Simulation summary

SnSi4C5 (#160) / r²SCAN / hole conductivity effective mass (directional harmonic mean) 0.601 mₑ
Ga2Si2Se7 (#12) / PBEsol / V/N 24.9 Å3/atom
Ge8H19AlCl2N2 (#4) / HSE06+D3 / calculated direct band gap 4.112 eV / hole conductivity effective mass (directional harmonic mean) 2.441 mₑ
Sc4AuAg2Al (#166) / PET-OMAD-S (machine-learned potential) / elastic stiffness c44 30.89 GPa / ν_VRH 0.331 / isotropic aggregate V_P 4.490 km s⁻¹ / transverse sound velocity v_t of the polycrystalline aggregate 2.256 km s⁻¹ / Debye temperature from elastic constants 281.5 K
LaPb (#221) / r²SCAN+rVV10 / V/N 32.1 Å3/atom
CoFe (#67), +1.12% shear strain between [010] and [100] / PBEsol / D(E) averaged from about 0.2 eV below to about 0.2 eV above E_F 1.135 states/eV per atom / mean Fermi velocity ⟨v_F⟩ 2.704 10⁵ m/s / near-E_F spin polarization -58.69 % / largest local magnetic moment (spin contribution) 2.414 Bohr magnetons / strain energy E_s 0.622 meV/atom / τ 1.574 GPa [lab value: unstrained CoFe (Pm-3m): ordered moment 2.9 μB (for Fe, ordered alloy, neutron diffraction and magnetometer)]
RaAg2SiS4 (I222), +3.6% shear strain between [010] and [001] / r²SCAN / calculated bandgap energy 1.44 eV
Hf2ZrO (#9), -0.5% biaxial strain in the (001) plane / HSE06 / V/N 17.3 Å3/atom
MgMnIrPt (F-43m) / HSE06 (remark: not the ground state) / D(E) averaged from about 0.2 eV below to about 0.2 eV above E_F 0.293 states/eV per atom / near-E_F spin polarization 7.33 % / Hill-averaged shear modulus G_H 75.24 GPa / Young's modulus E in the Hill approximation 195.5 GPa / elastic stiffness c11 220.2 GPa / elastic stiffness c12 133.6 GPa
YAgSe2 (R-3m) / HSE06 / calculated bandgap energy 2.52 eV
MnZn2InN (#123) / PBEsol+SOC / D(E) averaged from about 0.2 eV below to about 0.2 eV above E_F 0.430 states/eV per atom / largest local magnetic moment (spin contribution) 3.145 Bohr magnetons / largest absolute orbital contribution to an atom's magnetic moment 0.049 Bohr magnetons
TiPtS4 (#164) / BEEF-vdW (remark: doubtful: it includes the strain energy of another functional's geometry) / E_f -0.84 eV per atom